| Compound | Space group | Case | Method | Remark | Enthalpy of formation [eV/atom] | experimental value |
|---|---|---|---|---|---|---|
| Y2Ga2Ge2N | I4/mmm, #139 | - | PET-OMAD-S (machine-learned potential) | - | -0.60 | - |
| Pt3SiGe4 | Pm, #6 | - | OFR2 | doubtful: it includes the strain energy of another functional's geometry | -0.26 | - |
| NbSi | Amm2, #38 | - | r2SCAN | - | -0.34 | - |
| BaInO3 | Pm-3m, #221 | - | PBEsol | - | -1.85 | - |
| Zr2PtCo3Si4 | P-4m2, #115 | - | PET-OMat-S (machine-learned potential) | - | -0.83 | - |
| La6Co2Pd | P-31c | - | BEEF-vdW | - | -0.20 | - |
| Fe4Pt4Ni | I4/mmm | - | PBEsol | - | -0.11 | - |
| Sr2LuInTe4 | P2/m, #10 | - | PBEsol+D3 | - | -1.32 | - |
| Fe3GaAl2 | P4/mmm, #123 | - | HSE06 | doubtful: it includes the strain energy of another functional's geometry | 0.10 | - |
| InAl4N2As3 | I-4m2 | - | PET-MAD-S 1.6 (machine-learned potential) | - | -0.55 | - |
| V5Mo | P-3m1 | - | HSE06 | doubtful: it relaxed to a cell whose proportions differ from the given one's by over 8% | -0.07 | - |
| LaAgIn5 | P4/mmm, #123 | - | MS-B86bl | doubtful: it includes the strain energy of another functional's geometry | -0.34 | - |
| HfSnS2Se2 | P2/m, #10 | - | HSE06+D3(BJ) | doubtful: it includes the strain energy of another functional's geometry | -1.06 | - |
| LaMnSiN | P4/nmm, #129 | FM | LDA | doubtful: it includes the strain energy of another functional's geometry | -1.08 | - |
| Na3K3Zn2NiO6 | P31m, #157 | - | PBEsol | - | -0.91 | - |
| K2Li2HfTe4 | C2/m, #12 | - | rev-vdW-DF2 | doubtful: it includes the strain energy of another functional's geometry | -1.02 | - |
| TiVGe2 | Pmm2, #25 | - | PET-OMAD-S (machine-learned potential) | - | -0.36 | - |
| Ag3NpO4 | Fmmm | - | SevenNet-l3i5 (machine-learned potential) | - | -1.24 | - |
| SrIn | R-3m, #166 | R-3m symmetry prior to optimization | LDA | doubtful: it includes the strain energy of another functional's geometry | -0.37 | - |
| CaCrF6 | R-3, #148 | - | HSE06 | doubtful: it relaxed to a cell whose proportions differ from the given one's by over 8% | -3.20 | - |
| ZrPdSn | Pnma, #62 | - | PBEsol | - | -0.74 | - |
| Ta11Cr | Cmmm, #65 | - | PET-OMat-S (machine-learned potential) | - | 0.03 | - |
| MgMo5S8 | F-43m | - | PBEsol | - | -0.67 | - |
| SrAuBi | P-6m2, #187 | - | r2SCAN+SOC | doubtful: it includes the strain energy of another functional's geometry | -0.78 | - |
| Sc4Ru3Pd | Cmmm, #65 | - | AM05 | doubtful: it includes the strain energy of another functional's geometry | -0.60 | - |
| CsCl-type plutonium monoantimonide | - | - | MACE-MPA-0 (machine-learned potential) | - | -0.67 | PuSb (Fm-3m): formation enthalpy = -150 kJ/mol (298 K) |
| Cs3H2F | I4/mmm | - | PBEsol | - | -1.02 | - |
| Mo4IrCoSi2 | P-4m2, #115 | - | r2SCAN | - | -0.08 | - |
| Sr2AuPd3Ga4 | P-4m2, #115 | - | r2SCAN | - | -0.72 | - |
| MgAu2F8 | I422, #97 | - | PET-MAD-S 1.6 (machine-learned potential) | - | -1.86 | - |
| MnCo5 | Cmmm, #65 | - | r2SCAN | doubtful: it includes the strain energy of another functional's geometry | 0.01 | - |
| Nb2MoReSe8 | P3m1, #156 | - | r2SCAN | doubtful: it includes the strain energy of another functional's geometry | -0.71 | - |